We ran r2SCAN on Sr4CN4 (Pnma) and found that its highest phonon frequency is 2059 cm-1, its highest longitudinal phonon frequency at gamma is 2059 cm-1, its mean phonon frequency is 334 cm-1, its Debye temperature of the mean phonon frequency is 640 K, its widest phonon gap is 716 cm-1 and its zero point energy is 62.1 meV/atom.

We ran HSE06 on VBO4 (I-4) and found that its electronic permittivity is 3.23, its refractive index is 1.80, its birefringence is 0.016, its reflectance below the gap is 0.081 and its electronic polarisability is 8.55 Å³ per formula unit.

When Mn 2p core electrons in ζ-Mn2N (Pbcn) (reference: ferromagnetic MnP, in space group 62) is calculated with r2SCAN, the binding energy from the Fermi level is 638.88 eV, the binding energy shift is 0.18 eV, the initial state part of the shift is -0.15 eV and the screening part of the shift is 0.33 eV.

We ran HSE06+SOC on holes in Hg2Ag2BaO4 (P4/nbm) and found that its Seebeck coefficient at 600 K (doping 1e+18 per cm³) is 649 μV/K, its Seebeck coefficient at 600 K (doping 1e+19 per cm³) is 451 μV/K, its Seebeck coefficient at 600 K (doping 1e+20 per cm³) is 258 μV/K and its Seebeck coefficient at 600 K (doping 1e+21 per cm³) is 99 μV/K.